Calculated properties

[HSE06 ΔSCF] a-Al2O3 on a-InGaZnO4, O atom (bonded to 3 Al at 1.82 to 2.13 Å and 1 In at 2.13 Å; bonded to the added In; 4.0 Å into the amorphous Al2O3 from the interface) at In on Al's site (charge 0; 5.1 Å into the amorphous Al2O3 from the interface) in a stack (remark: atoms' shifts narrowly missed their lab check; one small model of the interface): O 1s core-level shift relative to the same atom in the defect-free structure = 0.40 eV
[r2SCAN ΔSCF] amorphous ternary oxide containing indium and gallium in a mole ratio of 2 to 1, O atom (neighbours Ga at 2.01 Å (which has 5 O), In at 2.14 Å (5 O), In at 2.15 Å (6 O), In at 2.37 Å (6 O)), defect-free, melt-quenched sample 4 (remark: not checked against measurements; a learned potential made the glass): O 1s chemical shift in binding energy, referenced to the average of all O sites in the defect-free film = -0.13 eV